decomposition of surface-bound CH2CH2OH to surface-bound CH2CHOH and hydrogen adatom on Ru(0001) by rev-vdW-DF2 (remark: this method missed its lab check) → forward activation barrier from the adsorbed reactant 0.44 eV
reaction Me-amd* → CH3NC(CH3)NCH2* + H* on Al/Rh-terminated RhAl(110), Me-amd: N,N'-dimethylacetamidinate by r2SCAN+rVV10//rev-vdW-DF2 (remark: the same calculation in rev-vdW-DF2 missed its lab check) → forward activation barrier from the adsorbed reactant 0.66 eV
dissociation of adsorbed AlCl3F into adsorbed AlCl3 and an adsorbed F atom on Al-terminated γ-TiAl(110) by optB88-vdW//rev-vdW-DF2 (remark: the same calculation in rev-vdW-DF2 missed its lab check) → forward activation barrier from the adsorbed reactant 0.30 eV
the reaction Mo(PhEt)2* → Mo(cyclo[C(CHCH3)CHCHCHCHCH])(PhEt)* + H* on Mo(110), PhEt: ethylbenzene by RPBE//rev-vdW-DF2 (remark: the reactant is unbound in this method, so this means little) → forward activation barrier from the adsorbed reactant 0.46 eV
reaction SiCl* → Cl* + Si* on Si-terminated MnP-type RhSi(011) (axes b < a < c) by rev-vdW-DF2 (remark: this method missed its lab check) → forward activation barrier from the adsorbed reactant 0.39 eV
reaction AlCpCl* → AlCl* + (Cp)* on Al-terminated Al3Ti(110) by r2SCAN+rVV10//rev-vdW-DF2 (remark: the same calculation in rev-vdW-DF2 missed its lab check) → forward activation barrier from the adsorbed reactant 0.62 eV
reaction CO* → C* + O* on Ru/Si-terminated CsCl-type RuSi(110) by optB88-vdW//rev-vdW-DF2 (remark: the same calculation in rev-vdW-DF2 missed its lab check; a much lower path may exist) → forward activation barrier from the adsorbed reactant 2.78 eV, transition-state energy relative to the gas-phase reactant 1.06 eV
reaction Ir(EtCp)(chd)* → Ir(chd)* + (EtCp)* on Ir(111), chd: 1,3-cyclohexadiene by optB88-vdW//rev-vdW-DF2 (remark: the same calculation in rev-vdW-DF2 missed its lab check; DFT didn't follow the whole path; the saddle is mainly another motion than the bond's breaking) → forward activation barrier from the adsorbed reactant 0.55 eV, transition-state energy relative to the gas-phase reactant -0.84 eV
the reaction Al(N(CH3)2)(Cp)* → Al(Cp)* + N(CH3)2* on Al/Co-terminated CoAl(110) by r2SCAN+rVV10//rev-vdW-DF2 (remark: the same calculation in rev-vdW-DF2 missed its lab check; the slab's lower magnetic state isn't used) → forward activation barrier from the adsorbed reactant 1.41 eV
*CHC(C)CHCHC → *CHCHC + *CHCC on the Si-terminated (111) facet of NiSi2 by RPBE//rev-vdW-DF2 (remark: the surface itself rearranges) → forward activation barrier from the adsorbed reactant 1.07 eV
reaction Rh(acac)(cod)* → Rh(CH3C(O)CHC(CH2)O)(cod)* + H* on Rh(111) precovered with 10.2 H per nm², 1.57 nm² cell, acac: acetylacetonate, cod: 1,5-cyclooctadiene by rev-vdW-DF2 (remark: this method missed its lab check on clean surfaces' barriers) → forward activation barrier from the adsorbed reactant 0.59 eV, TS energy shift, covered minus clean surface, gas-referenced 0.49 eV
dissociation of adsorbed CHCHCHCH into CHCHCHC* and H* on Si-terminated C54 TiSi2(111) by rev-vdW-DF2 (remark: this method missed its lab check) → forward activation barrier from the adsorbed reactant 1.05 eV
decomposition CNH2* → CNH* + H* over Si-terminated PtSi(011), indexed with b < a < c by r2SCAN+rVV10//rev-vdW-DF2 (remark: the same calculation in rev-vdW-DF2 missed its lab check; the surface itself rearranges) → forward activation barrier from the adsorbed reactant 1.01 eV
decomposition SiF2* → SiF* + F* over Si-terminated IrSi(011), indexed with b < a < c by rev-vdW-DF2 (remark: this method missed its lab check) → forward activation barrier from the adsorbed reactant 0.45 eV, transition-state energy relative to the gas-phase reactant -2.38 eV
the reaction SiHOH* → OH* + SiH* on Si-terminated tetragonal WSi2(112) by rev-vdW-DF2 (remark: this method missed its lab check) → forward activation barrier from the adsorbed reactant 0.39 eV
Al(N(CH3)2)2(Me-amd)* → Al(N(CH3)2)2* + Me-amd* on the Al/Sc-terminated Al3Sc(111) surface, Me-amd: N,N'-dimethylacetamidinate by r2SCAN+rVV10//rev-vdW-DF2 (remark: the same calculation in rev-vdW-DF2 missed its lab check) → forward activation barrier from the adsorbed reactant 0.44 eV, transition-state energy relative to the gas-phase reactant -1.49 eV
surface reaction MoOCl4_ad → MoOCl3_ad + Cl_ad on Si-terminated MoSi2(112) (tetragonal phase) in the presence of 19.4 coadsorbed Mo per nm², cell cross-section 1.24 nm^2 by RPBE//rev-vdW-DF2 (remark: the surface itself rearranges; the layer rearranges into a lower form than its reference; an adsorbed state may be short-lived; it may split as it lands; the saddle has no imaginary mode on a rigid slab; an earlier saddle may be higher; the top lies below the separated reactants or products) → forward activation barrier from the adsorbed reactant -0.09 eV
elementary step CoH(PF3)2* + * → Co(PF3)2* + H* on CoSi2(111) with Si termination by optB88-vdW//rev-vdW-DF2 (remark: the same calculation in rev-vdW-DF2 missed its lab check) → forward activation barrier from the adsorbed reactant 0.09 eV
formation of B* and Me-amd* from BN(C(CH3)(NCH3))(CH3)* on the (111) facet of Cu, Me-amd: N,N'-dimethylacetamidinate by rev-vdW-DF2 (remark: this method missed its lab check) → forward activation barrier from the adsorbed reactant 2.12 eV
the reaction Ti(N(CH3)2)2(NH3)(Cp)* → Ti(N(CH3)2)2(Cp)* + NH3* on N/Ti-terminated TiN(100) by rev-vdW-DF2 (remark: this method missed its lab check) → forward activation barrier from the adsorbed reactant 0.07 eV
reaction Ni(iPr-dad)2* → Ni(iPr-dad)* + iPr-dad* on Al/Ni-terminated NiAl(110), iPr-dad: 1,4-diisopropyl-1,4-diazabutadiene by optB88-vdW//rev-vdW-DF2 (remark: the same calculation in rev-vdW-DF2 missed its lab check; DFT didn't follow the whole path) → forward activation barrier from the adsorbed reactant 0.65 eV, transition-state energy relative to the gas-phase reactant -0.73 eV
elementary reaction chain-C6* → CCCC* + C2* on IrAl(110) (Al/Ir termination), chain-C6: a chain of bare carbon atoms by optB88-vdW//rev-vdW-DF2 (remark: the same calculation in rev-vdW-DF2 missed its lab check) → forward activation barrier from the adsorbed reactant 1.34 eV
*SiH3SiH2 decomposition to *SiH3 + *SiH2 over the Si-terminated (021) facet of ZrSi2 (lattice constants c < a < b) by RPBE//rev-vdW-DF2 → forward activation barrier from the adsorbed reactant 0.51 eV
dissociation of Ta(NH2)Cl4* into Ta(NH)Cl4* and H* on N-terminated ε-TaN(10-11) by RPBE//rev-vdW-DF2 (remark: a bond is so stretched that an adsorbate may be little more than its pieces; a lower path, on which other bonds change too, may exist; the barrier may be far too high, as the path may not begin at the reactant's lowest pose) → forward activation barrier from the adsorbed reactant 1.31 eV